Calculated properties

crystal, symmetry, system, functional, remark, result
Si, Fd-3m, "interstitial Co at the perfect 60° dislocation, Burgers vector 1/2⟨110⟩, line along ⟨110⟩, glide plane (111), core structure: glide set, with a 5/7 ring and its core atoms paired along the line, one defect per 15.4 Å of line", r2SCAN, not checked against measurements, bulk defect level (+1/0) above Ev 0.55 eV
cubic C, "Fd-3m, cubic", "substitutional Ge on the C site at a perfect 60° dislocation, Burgers vector 1/2⟨110⟩, line along ⟨110⟩, glide plane (111), core structure: glide set, with a 5/7 ring and its core atoms paired along the line, one defect per 10.1 Å of line", r2SCAN, not checked against measurements, "ε(0/-1) − E_VBM,bulk at the core 2.85 eV"
cubic SiC, "F-43m, cubic", "N_i at the Si-terminated core of the 90° Shockley partial, Burgers vector 1/6⟨112⟩, line along ⟨110⟩, glide plane (111), core structure: glide set, with the double-period reconstruction, one defect per 12.3 Å of line", HSE06 on r2SCAN geometries, not checked against measurements, bulk defect level (+1/0) above Ev 1.12 eV; bulk defect level (0/-1) above Ev 2.20 eV
GaP, F-43m, "Ga vacancy at the Ga core of the 30° Shockley partial, Burgers vector 1/6⟨112⟩, line along ⟨110⟩, glide plane (111), core structure: glide set, with its core atoms paired along the line, one defect per 15.4 Å of line", r2SCAN, "not checked against measurements; includes the potential of a charged line, which depends on the cell", "ε(+2/0) − E_VBM,bulk at the core 0.46 eV; ε(0/-1) − E_VBM,bulk at the core 0.61 eV"